Computed values

Crystal & Space group & Case & observed & Functional & Remark & Result \\
\hline
W4S3O5 & - & neutral O vacancy (site 3 of 4) in a sheet, 36-atom cell & - & GGA-PBEsol & doubtful & E_vac − E_CBM 4.3 eV \\
Pt2CdSn & P-6m2 & neutral tin-on-cadmium antisite (Sn_Cd), 32-atom supercell, elemental reference states & - & SevenNet-l3i5 (machine-learned potential) & - & energy of formation -0.8 eV \\
Mg2CdCl6 & P-31m & - & - & r2SCAN+rVV10 & - & average volume per atom 23 Å^3/atom \\
S-phase MgCuAl2 & - & (001) surface plane, 3.6 Å slab & - & GGA-PBEsol & - & avg. NN distance rNN 2.525 Å; film thickness (nucleus to nucleus) 2.665 Å; shortest interatomic distance 2.488 Å \\
NbMoS3Se & P3m1 & bromine replacing selenium (Br_Se), 1/4 substitution & - & DFT-LDA & - & electronic density of states near the Fermi level (within about 0.4 eV) 0.287 states/eV per atom \\
Li5NCl2 & R-3m & oxygen replacing nitrogen (O_N), 1/4 substitution & - & SCAN & - & calculated max. energy gap near EF 2.565 eV; calculated energy gap between occupied and unoccupied states 0.000 eV \\
TiTaO4 & I4_1md & (110) surface plane, 9.5 Å slab & - & GGA-PBE & - & avg. NN distance rNN 1.936 Å; film thickness (nucleus to nucleus) 9.168 Å; shortest interatomic distance 1.874 Å \\
SnSi5 & Imm2 & - & - & WC & - & calculated Eg (direct) 0.556 eV \\
Hf3ZrS6Se2 & Cm & bromine replacing sulfur (Br_S) (site 5 of 6), 1/12 substitution & - & PBE+D3(BJ) & - & cell parameter a 24.39 Å; b-axis length 3.634 Å; lattice parameter c 6.284 Å; average of the 3 shortest interatomic distances from the doping site 2.767 Å; relative change in mean atomic volume 0.370 % \\
Ga3As2Sb & P3m1 & (11-20) surface, 4.1 Å film & - & GGA-PBE & - & ionization potential 5.1 eV \\
LaCu2Ge2 & I4/mmm & neutral lanthanum vacancy defect (Vac_La), 25-atom simulation cell & - & WC & - & electronic density of states near the Fermi level (within about 0.4 eV) 0.340 states/eV per atom \\
NaSi2N3 & Cm & neutral nitrogen vacancy defect (Vac_N) (3-fold site), 36-atom simulation cell & - & PBE0 & doubtful & calculated max. energy gap near EF 2.337 eV \\
Ti3CuAl2 & P2/m & - & - & GGA-PBE & - & calculated band gap 0.0 eV \\
BiSb5Te9 & Cm & sheet, 1L & - & PBE+D4 & - & E_vac − E_CBM 4.3 eV \\
Mg6S2Se3Te & Pm & - & - & MACE-MPA-0 (machine-learned potential) & - & arithmetic mean of the Voigt and Reuss shear moduli 16.99 GPa; Young's modulus E in the Hill approximation 45.58 GPa; max. Γ phonon freq. (computed cell) 330.4 cm⁻¹; Poisson's ratio (Voigt–Reuss–Hill average) 0.341; polycrystalline longitudinal sound velocity 4.894 km/s; isotropic aggregate VS 2.403 km/s \\
cobalt monoboride & Pnma & (001) surface plane, 3.9 Å slab & bulk CoB (Pnma): band gap = 0 eV (a metal, no gap) & DFT-LDA & - & calculated band gap 0.0 eV \\
GeSiO4 & Pmn2_1 & neutral germanium vacancy defect (Vac_Ge), 48-atom simulation cell & - & GGA-PBEsol & - & average outward breathing displacement of the defect's nearest neighbours 0.048 Å; displacement d_max of the most displaced host atom 0.125 Å \\
Ga2TeSe & P3m1 & - & - & PBE+D3(BJ) & - & minimum optical phonon frequency ω_min at the Γ point (imaginary modes negative) 19.82 cm⁻¹ \\
Sr5Si2Se & P4/mmm & - & - & GGA-PBE & - & E_f -0.6 eV/atom \\
GeSi5N8 & Pm & In substituting for Si (site 4 of 5), 1 in 10 & - & GGA-PBEsol & - & cell parameter a 7.792 Å; b-axis length 2.990 Å; lattice parameter c 7.788 Å; average of the 4 shortest interatomic distances from the doping site 2.000 Å; relative change in mean atomic volume 4.990 % \\
δ-AuSn & P63/mmc & (11-20) surface, 4.3 Å film & - & DFT-LDA & - & avg. NN distance rNN 2.707 Å; film thickness (nucleus to nucleus) 2.812 Å; shortest interatomic distance 2.707 Å \\
STO & P6_3/mmc & neutral titanium vacancy defect (Vac_Ti) (site 1 of 2), 30-atom simulation cell & - & r²SCAN & doubtful & net spin magnetic moment per cell 4 Bohr magnetons \\
PtCu2 & Immm & - & - & MEAM (force field) & - & average volume per atom 13 Å^3/atom \\
molybdenum & - & (110) surface plane, 15.7 Å slab & - & r²SCAN & - & electronic density of states near the Fermi level (within about 0.2 eV) 0.714 states/eV per atom \\